{"formula": "K2TlLaO4", "sg": "P2/m", "xc": "r²SCAN shifted to the HSE06 gap", "refractive index n (λ → ∞)": 2.01, "high-frequency dielectric constant": 4.04, "refractive index at 589 nm": 2.11, "Δn(λ → ∞)": 0.135, "optical birefringence at 589 nm": 0.155, "E_onset (direct absorption, α = 1/μm) [eV]": 2.68}
{"formula": "Rb2PbSnCl6", "sg": "P21/c", "xc": "r²SCAN+rVV10 shifted to the HSE06 gap", "refractive index n (λ → ∞)": 1.96, "high-frequency dielectric constant": 3.83, "refractive index at 589 nm": 2.07, "Δn(λ → ∞)": 0.025, "optical birefringence at 589 nm": 0.023, "E_onset (direct absorption, α = 1/μm) [eV]": 2.78}